Computed values

With r2SCAN with HSE06 band edges, we obtain for a Ge atom occupying an As lattice site (Ge_As) in LiAsSe₂ (space group No. 9) (at the allowed chemical potentials that minimize its formation energy) a defect formation energy with E_F halfway between the VBM and CBM of 0.85 eV.